Computed values

Formula & Case & Method & Remark & Energy of the transition state with respect to the separated reactants [eV] & Reaction barrier from the adsorbed state [eV] & ΔETS, inhibited minus uninhibited surface, each at its best site [eV] & Energy change of reaction from isolated reactants to adsorbed products [eV] \\
\hline
amorphous SiO2 with 4.1 OH per nm² & reaction O-H* + RuO4 → O-RuO3(OH)* at a full inhibitor layer of 1,2,4-triazole (bound by triazole + OH* → C2H2N3* + H2O; 3.4 per nm²), less one molecule per cell,, 1.45 nm² cell & rev-vdW-DF2//r2SCAN+rVV10 & not checked against measurements; one patch of a glass that a learned potential made; the slab has a lower form & 0.94 & 1.34 & 0.23 & 0.85 \\